Crystal, System, Functional, Remark, Result
clean cobalt (0001) surface, "reaction Hf(NEtMe)4 → Hf(NEtMe)3* + NEtMe* (Hf(NEtMe)4 = tetrakis(ethylmethylamido)hafnium), cell footprint 1.47 nm²", RPBE//r²SCAN+rVV10, "r2SCAN+rVV10 missed its lab check on barriers; from a constrained structure, not a true saddle", activation barrier (from the adsorbed state) -0.09 eV; transition-state energy (relative to the separated reactants) 1.21 eV
clean CoSi2(111) terminated by a Si-Co-Si trilayer, "reaction aniline → NHPh* + H* (by N-H scission), supercell area 1.10 nm², p_gas = 10 Pa", transition-state theory on r²SCAN+rVV10, this method missed its lab check on sticking probabilities; with estimated vibrations, Arrhenius activation energy of the reaction from the adsorbed state (250 °C) 0.79 eV; log10 of the prefactor of the reaction from the adsorbed state in s⁻¹ (250 °C) 13.2; log10 of the rate constant of the reaction from the adsorbed state in s⁻¹ (250 °C) 5.6; log10 of the reverse rate constant in s⁻¹ (250 °C) 0.6; log10 of the reaction probability per collision (250 °C) -0.9